Computed values

* aqueous cleavage of the Si-O bond of Si(C2H5)(OH)2-OSiH3 (a cluster model of a low-k film or a silane's monolayer) by HF with H3O⁺, 3 further explicit waters, etchant at 1 mol/L, its parts already together, associative path: B3LYP-D4/C-PCM (remark: this method missed its lab check) rise in G at 25 °C evaluated between the same two points as the ωB97M-V barrier 68.0 kJ mol⁻¹
* Si cluster model SiH2(OH)-Si(SiH3)3 undergoing Si-Si oxidation by aqueous peroxyacetic acid, 3 further explicit waters, etchant at 1 mol/L, multistep oxidation: B3LYP-D4/C-PCM (remark: this method missed its lab check) rise in G at 25 °C evaluated between the same two points as the ωB97M-V barrier 72.0 kJ mol⁻¹
* SiH2(OH)-Ge(GeH3)3 + H2O2 reaction in water (Si–Ge bond oxidation, cluster model of SiGe), 3 further explicit waters, etchant at 1 mol/L, multistep oxidation: B3LYP-D4/C-PCM (remark: this method missed its lab check; ωB97M-V's barriers for Ge and SiGe are far above those from measured etch rates) rise in G at 25 °C evaluated between the same two points as the ωB97M-V barrier 78.0 kJ mol⁻¹
* the aqueous cleavage of the Si-O bond of Si(CH3)3-OSi(CH3)3 by water, 3 further explicit waters, in pure water, direct path with no adduct: B3LYP-D4/C-PCM (remark: this method missed its lab check) rise in G at 25 °C evaluated between the same two points as the ωB97M-V barrier 174.5 kJ mol⁻¹
* aqueous cleavage of the Si-H bond of Si(SiH3)(PH2)(OH)-H (a cluster model of silicon with phosphorus) by F⁻, 3 further explicit waters, etchant at 1 mol/L, associative path: B3LYP-D4/C-PCM (remark: this method missed its lab check; rough, as its top isn't a saddle) rise in G at 25 °C evaluated between the same two points as the ωB97M-V barrier 103.3 kJ mol⁻¹
* Si-Si scission by F⁻(aq) (Si model cluster: SiH2(OH)-SiH(SiH3)2), 3 further explicit waters, etchant at 1 mol/L, associative path: B3LYP-D4/C-PCM (remark: this method missed its lab check) rise in G at 25 °C evaluated between the same two points as the ωB97M-V barrier 53.5 kJ mol⁻¹
* aqueous cleavage of the Si-Si bond of SiH-Si under the dimer of a nine-atom cage cut from Si(100) and capped with H (a cluster model of silicon) by water, 3 further explicit waters, in pure water, direct path with no adduct: B3LYP-D4/C-PCM (remark: this method missed its lab check) rise in G at 25 °C evaluated between the same two points as the ωB97M-V barrier 143.1 kJ mol⁻¹
* Si–C bond scission in Si(OSiH3)3–CH3 (low-k SiCOH cluster model) by HF together with H3O⁺ in water, 3 further explicit waters, etchant at 1 mol/L, its parts already together, associative path: B3LYP-D4/C-PCM (remark: this method missed its lab check) rise in G at 25 °C evaluated between the same two points as the ωB97M-V barrier 197.5 kJ mol⁻¹
* acid hydrolysis of the Si–Cl bond in SiCl2(OH)-Cl by aqueous H3O⁺, 3 further explicit waters, etchant at 1 mol/L, associative path: B3LYP-D4/C-PCM (remark: this method missed its lab check; probably too high, as the hydronium must stay beside the bond) rise in G at 25 °C evaluated between the same two points as the ωB97M-V barrier 78.0 kJ mol⁻¹
* the aqueous cleavage of the Si-O bond of SiF3-OSO2OH (a cluster model of SiO2 in sulfuric acid) by F⁻, 3 further explicit waters, etchant at 1 mol/L, associative path: B3LYP-D4/C-PCM (remark: this method missed its lab check) rise in G at 25 °C evaluated between the same two points as the ωB97M-V barrier 20.9 kJ mol⁻¹
* aqueous reaction In(OH)2(H2O)-OSi(OH)3 + F⁻ (In–O cleavage, In silicate cluster model), 3 further explicit waters, etchant at 1 mol/L, a path on which the metal first binds the new group: B3LYP-D4/C-PCM (remark: this method missed its lab check; the metal has fewer neighbors than in many solids, so may react far more easily than its film; the metal may hold too few waters; ωB97M-V's barriers on metals are below measured ones; forms with a further bridge, which can be much lower, were left out) rise in G at 25 °C evaluated between the same two points as the ωB97M-V barrier 23.6 kJ mol⁻¹
* aqueous cleavage of the Si-O bond of Si(OH)-O at a corner of the prism Si6O9, on the edge between its two triangles, whose other corners bear H (a cluster model of SiO2) by OH⁻, 3 further explicit waters, etchant at 1 mol/L, associative path: B3LYP-D4/C-PCM (remark: this method missed its lab check) rise in G at 25 °C evaluated between the same two points as the ωB97M-V barrier 72.8 kJ mol⁻¹
* the aqueous cleavage of the Si-O bond of Si(OH)2-O in the ring Si(OH)2O(SiH2O)4 (a cluster model of SiO2) by water, 3 further explicit waters, in pure water, associative path: B3LYP-D4/C-PCM (remark: this method missed its lab check) rise in G at 25 °C evaluated between the same two points as the ωB97M-V barrier 85.2 kJ mol⁻¹
* the aqueous cleavage of the Si-C bond of Si(OH)3-CH2OH (a cluster model of a low-k film, as made or after a plasma) by acid hydrolysis with H3O⁺, 3 further explicit waters, etchant at 1 mol/L, dissociative path: B3LYP-D4/C-PCM (remark: this method missed its lab check; probably too high, as the hydronium must stay beside the bond) rise in G at 25 °C evaluated between the same two points as the ωB97M-V barrier 184.4 kJ mol⁻¹
* cleavage of the B–O bond of [B(OH)F2-OSiH3]⁻ (a cluster model for borosilicate glass) by OH⁻ in water, 3 further explicit waters, etchant at 1 mol/L, dissociative path: B3LYP-D4/C-PCM (remark: this method missed its lab check; continuum solvation is poor at so high a charge) rise in G at 25 °C evaluated between the same two points as the ωB97M-V barrier 88.4 kJ mol⁻¹
* the aqueous cleavage of the Si-Cl bond of Si(OH)3-Cl by water, 3 further explicit waters, in pure water, associative path: B3LYP-D4/C-PCM (remark: this method missed its lab check) rise in G at 25 °C evaluated between the same two points as the ωB97M-V barrier 44.4 kJ mol⁻¹
* Si-N cleavage in SiH3-NHSiH3 (cluster model of H-rich nitride or polysilazane, etchant: HF2⁻, solvent: water), 3 further explicit waters, etchant at 1 mol/L, associative path: B3LYP-D4/C-PCM (remark: this method missed its lab check; ωB97M-V's Si-N barriers are far below those from measured etch rates) rise in G at 25 °C evaluated between the same two points as the ωB97M-V barrier 58.0 kJ mol⁻¹
* breaking of the Si-N bond by HF2⁻(aq) in SiN_x modeled as the cluster Si(NH2)3-NH2, 3 further explicit waters, etchant at 1 mol/L, associative path: B3LYP-D4/C-PCM (remark: this method missed its lab check; ωB97M-V's Si-N barriers are far below those from measured etch rates) rise in G at 25 °C evaluated between the same two points as the ωB97M-V barrier 37.0 kJ mol⁻¹
* aqueous-phase scission of the silicon–oxygen bond in Si(OH)3-OSi(OH)3 (a molecular model for SiO2) by the H2PO4⁻ ion, 3 further explicit waters, etchant at 1 mol/L, associative path: B3LYP-D4/C-PCM (remark: this method missed its lab check) rise in G at 25 °C evaluated between the same two points as the ωB97M-V barrier 78.3 kJ mol⁻¹
* aqueous cleavage of the Si-O bond of Si(OH)3-OSO2OH (a cluster model of SiO2 in sulfuric acid) by H3PO4, 3 further explicit waters, etchant at 1 mol/L, associative path: B3LYP-D4/C-PCM (remark: this method missed its lab check) rise in G at 25 °C evaluated between the same two points as the ωB97M-V barrier 49.4 kJ mol⁻¹
* wet-etch step in which aqueous F⁻ breaks the V-O bond of the V2O5 cluster model VO(OH)2-OVO(OH)2, 3 further explicit waters, etchant at 1 mol/L, a path on which the metal first binds the new group: B3LYP-D4/C-PCM (remark: this method missed its lab check; the metal has fewer neighbors than in many solids, so may react far more easily than its film; the metal may hold too few waters; ωB97M-V's barriers on metals are below measured ones; forms with a further bridge, which can be much lower, were left out) rise in G at 25 °C evaluated between the same two points as the ωB97M-V barrier 48.6 kJ mol⁻¹
* oxidation by aqueous peracetic acid (PAA) of the Si-H bond in silicon modeled as a SiH2(SiH3)-H cluster, 3 further explicit waters, etchant at 1 mol/L, multistep oxidation: B3LYP-D4/C-PCM (remark: this method missed its lab check) rise in G at 25 °C evaluated between the same two points as the ωB97M-V barrier 132.0 kJ mol⁻¹
* aqueous-phase H2O2/HCl oxidation of the Si–Si bond in a Si(SiH3)(OH)2-SiH3 cluster representing silicon, 3 further explicit waters, etchant at 1 mol/L, its parts already together, multistep oxidation: B3LYP-D4/C-PCM (remark: this method missed its lab check) rise in G at 25 °C evaluated between the same two points as the ωB97M-V barrier 69.2 kJ mol⁻¹
* Si-N cleavage in SiH(NH2)2-NHSiH3 (cluster model of H-rich nitride or polysilazane, etchant: OH⁻, solvent: water), 3 further explicit waters, etchant at 1 mol/L, associative path: B3LYP-D4/C-PCM (remark: this method missed its lab check; ωB97M-V's Si-N barriers are far below those from measured etch rates) rise in G at 25 °C evaluated between the same two points as the ωB97M-V barrier 70.4 kJ mol⁻¹
* HCl attack on Ga(OH)2(H2O)–OSn(OH)3 with rupture of the Ga–O bond in aqueous solution (molecular model of indium, gallium, zinc or tin oxides such as IGZO or ITO), 3 further explicit waters, etchant at 1 mol/L, its parts already together, a path on which the metal first binds the new group: B3LYP-D4/C-PCM (remark: this method missed its lab check; the vibrations don't confirm a saddle; the metal has fewer neighbors than in many solids, so may react far more easily than its film; the metal may hold too few waters; ωB97M-V's barriers on metals are below measured ones; forms with a further bridge, which can be much lower, were left out) rise in G at 25 °C evaluated between the same two points as the ωB97M-V barrier 28.6 kJ mol⁻¹
* aqueous-phase Si–C scission by F⁻ in the Si(OH)3-CH2SiH3 cluster model of SiC or SiCO, 1 further explicit water, etchant at 1 mol/L, associative path: B3LYP-D4/C-PCM (remark: this method missed its lab check; B3LYP-D4 and ωB97M-V disagree, so the saddle may be misplaced; with so few waters the separated reactants lie too high, so the etchant seems too reactive) rise in G at 25 °C evaluated between the same two points as the ωB97M-V barrier 138.9 kJ mol⁻¹
* the aqueous cleavage of the Si-Si bond of SiH(OH)2-SiH3 (a cluster model of silicon) by OH⁻, 3 further explicit waters, etchant at 1 mol/L, associative path: B3LYP-D4/C-PCM (remark: this method missed its lab check) rise in G at 25 °C evaluated between the same two points as the ωB97M-V barrier 54.9 kJ mol⁻¹
* Ge–H bond oxidation in GeH(GeH3)2-H (germanium cluster model) by aqueous peracetic acid (PAA), 3 further explicit waters, etchant at 1 mol/L, one-step oxidation: B3LYP-D4/C-PCM (remark: this method missed its lab check; B3LYP-D4 and ωB97M-V disagree, so the saddle may be misplaced; ωB97M-V's barriers for Ge and SiGe are far above those from measured etch rates) rise in G at 25 °C evaluated between the same two points as the ωB97M-V barrier 86.6 kJ mol⁻¹
* HF-induced Si–N bond scission at the SiF2-NH unit of the silicon nitride model ring SiF2NH(SiH2NH)2 in water, 3 further explicit waters, etchant at 1 mol/L, associative path: B3LYP-D4/C-PCM (remark: this method missed its lab check; ωB97M-V's Si-N barriers are far below those from measured etch rates) rise in G at 25 °C evaluated between the same two points as the ωB97M-V barrier 57.8 kJ mol⁻¹
* aqueous Sc-O scission with HCl as the etching species (Sc(OH)2(H2O)-OSc(OH)2(H2O) cluster for Sc2O3), 3 further explicit waters, etchant at 1 mol/L, its parts already together, a path on which the metal first binds the new group: B3LYP-D4/C-PCM (remark: this method missed its lab check; the metal has fewer neighbors than in many solids, so may react far more easily than its film; the metal may hold too few waters; ωB97M-V's barriers on metals are below measured ones; forms with a further bridge, which can be much lower, were left out) rise in G at 25 °C evaluated between the same two points as the ωB97M-V barrier 54.9 kJ mol⁻¹
* HCl-induced Si–O bond scission in Si(CH3)(OH)2–OSiH3 (low-k OSG cluster model) in water, 3 further explicit waters, etchant at 1 mol/L, its parts already together, associative path: B3LYP-D4/C-PCM (remark: this method missed its lab check) rise in G at 25 °C evaluated between the same two points as the ωB97M-V barrier 93.2 kJ mol⁻¹
* aqueous cleavage of the Si-Si bond of Si(SiH3)(CH3)(OH)-SiH3 (a cluster model of silicon with carbon) by OH⁻, 3 further explicit waters, etchant at 1 mol/L, associative path: B3LYP-D4/C-PCM (remark: this method missed its lab check; B3LYP-D4 and ωB97M-V disagree, so the saddle may be misplaced) rise in G at 25 °C evaluated between the same two points as the ωB97M-V barrier 87.9 kJ mol⁻¹